First-principles data

[HISS] an O vacancy near the interface of amorphous ZrO2 on amorphous Al2O3, 5.4 Å into the amorphous ZrO2 from interface 1, at a site bonded to 3 Zr (remark: one site in one model; a lower structure may be missing; the same calculation in HSE06 missed its lab check): transition level above valence band of amorphous ZrO2 (+2/0) = 4.72 eV